DFT results

Compound  Space group  Case  Functional  Theoretical direct gap Eg,dir [eV]
hexagonal MgZrSe2 (11-20) surface  P6_3/mmc, no. 194  9.3 Å thick layer  HISS  0.475